First-principles data

monoclinic HfO₂, lithium interstitial paired with a sulfur substitutional on oxygen / DFT-r2SCAN (remark: S_O–Li_i(+5) may not be converged; a level of S_O–Li_i may be missing) / E_bind (S_O•••• + Liᵢ• → (S_O–Liᵢ)•••••, positive means attraction) -0.51 eV
monoclinic ZrO2 (space group P21/c), Sr on Zr's site next to Ti on Zr's site / DFT-HSE06 (remark: the host may rearrange around Sr_Zr–Ti_Zr(0); the host may rearrange around Sr_Zr(+2); the host may rearrange around Ti_Zr(+2)) / E_bind (Fermi level at the host's own trapped hole's level, positive means attraction) 0.22 eV